compound	space group	system	theory	remark	result
Mg2YSi2	P4/mmm	neutral antisite Si on the Mg sublattice (Si_Mg) (site 2 of 2), 30 atoms/cell	DFT (r2SCAN)	-	N(E) within ~0.4 eV of EF 0.353 states/eV per atom
AlB2-type VB2	P6/mmm	La substituting for V, 1 in 8	DFT (PBEsol)	-	N(E) within ~0.4 eV of EF 0.453 states/eV per atom
Sc5Ti3N8	R-3m	-	HSEsol	-	N(E) within ~0.4 eV of EF 0.205 states/eV per atom
Cu3AsS4	I-42m	In substituting for As, 1 in 4	HSE12	-	N(E) within ~0.4 eV of EF 0.287 states/eV per atom
Sr3Sn4Sb	I4/mcm	neutral antisite Sb on the Sn sublattice (Sb_Sn), 32 atoms/cell	DFT (PBEsol)	-	N(E) within ~0.4 eV of EF 0.452 states/eV per atom
ZrSbSe	C2/m	Pb replacing Sb (Pb_Sb), substitution level 1/10	DFT (PBEsol)	-	N(E) within ~0.4 eV of EF 0.235 states/eV per atom
CmO2	Fm-3m	-	hybrid DFT (HSE06)	doubtful	N(E) within ~0.4 eV of EF 0.257 states/eV per atom; spin polarization near EF 100 %
anti-CdI2-type dititanium monoxide	-	N replacing O (N_O), N doping level: 5.56%	GFN1-xTB (tight binding)	-	N(E) within ~0.4 eV of EF 2.654 states/eV per atom
V3Mn4Si	R-3m	Nb replacing vanadium (Nb_V) (8-fold site), substitution level 1/12	SOGGA	-	N(E) within ~0.4 eV of EF 0.661 states/eV per atom; spin polarization near EF -25.83 %; total magnetic moment per cell 3.813 Bohr magnetons; max. atomic spin moment ms 0.567 Bohr magnetons
FePtNi3	Cm	-	WC	-	N(E) within ~0.4 eV of EF 1.218 states/eV per atom; spin polarization near EF -59.44 %; max. atomic spin moment ms 2.728 Bohr magnetons
MnVSb2O8	Cmmm	-	r²SCAN+rVV10	-	N(E) within ~0.4 eV of EF 0.241 states/eV per atom; spin polarization near EF 98.99 %; max. atomic spin moment ms 3.840 Bohr magnetons
K2CoS2	Ibam	Sr replacing K (Sr_K), substitution level 1/12	DFT (PBEsol)	not the ground state	N(E) within ~0.4 eV of EF 0.576 states/eV per atom; spin polarization near EF -76.20 %; total magnetic moment per cell 17 Bohr magnetons; max. atomic spin moment ms 2.155 Bohr magnetons